First-principles data

When B1 InN ((110)-plane biaxial strain: -1.6%) is calculated with PET-OMAD-S (machine-learned potential), the wavenumber of the lowest-lying optical phonon at the Brillouin zone centre (negative if imaginary) is 292.1 cm^-1.
We ran PBEsol on HfPbK₂Te₄ (P2/m) (external pressure of 1 GPa) (remark: without LO-TO splitting) and found that its highest phonon wavenumber at q = 0 (without LO–TO splitting) is 160 cm^-1.
When LaK₂RbCl₆ (R3) is calculated with MS0, the formation energy per atom is -2.3 eV atom⁻¹.
We ran r²SCAN on CdZnMg₄Se₆ (C2/m) (remark: without LO-TO splitting) and found that its highest phonon wavenumber at q = 0 (without LO–TO splitting) is 322 cm^-1.
We ran HISS on Sc₂LaNO₂ (P3̄m1) and found that its computed bandgap is 0.0 eV.
We ran BEEF-vdW on GaIn₄PAs₄ (Imm2) and found that its polycrystalline shear modulus in the Voigt-Reuss-Hill approximation is 27.16 GPa, its VRH Young's modulus is 68.84 GPa, its ν (Hill average) is 0.267, its empirically estimated Vickers hardness is 4.101 GPa, its longitudinal sound velocity vl (polycrystalline) is 4.113 km s⁻¹ and its transverse elastic wave velocity in the polycrystal is 2.318 km s⁻¹.
We ran HSE06 on Bi₃InTl₃Ba₄As (Cm) (remark: doubtful: it includes the strain energy of another functional's geometry) and found that its ΔH_mix relative to Ba₄Tl₃InAs₄ (Cm) and Ba₄Tl₃InBi₄ (Cm) is 10.68 meV/atom.
When W₂Sc₃Se (Immm) is calculated with r2SCAN+SOC, the mean density of states in a window of roughly ±0.2 eV centred on EF is 1.067 states/eV per atom.
When Ga₂CdZr (P4/mmm) (external pressure of 1.5 GPa) is calculated with r²SCAN, the wavenumber of the lowest-lying optical phonon at the Brillouin zone centre (negative if imaginary) is 113.2 cm^-1.
We ran PET-OMAD-S (machine-learned potential) on BeSr₃N₂O (P4/mmm) and found that its polycrystalline shear modulus in the Voigt-Reuss-Hill approximation is 37.02 GPa, its VRH Young's modulus is 95.63 GPa, its elastic modulus C11 is 140.6 GPa, its elastic modulus C12 is 38.55 GPa, its elastic modulus C13 is 40.77 GPa and its elastic modulus C33 is 169.8 GPa.
We ran SevenNet-0 (machine-learned potential) on RuFe₂Nb₉ (C2/m) ((001)-plane biaxial strain: +2%) and found that its strain energy per atom is 4.964 meV/atom and its mean in-plane stress σ∥ (positive = tensile) is 2.433 GPa.
When Al₂Mg₂Te₄Se (P3̄m1) (ε = +1% along [11̄00], all other strain components zero) is calculated with r2SCAN+D3(BJ), the strain energy per atom is 0.677 meV/atom and the longitudinal stress in uniaxial tension (+) or compression (−) is 0.761 GPa.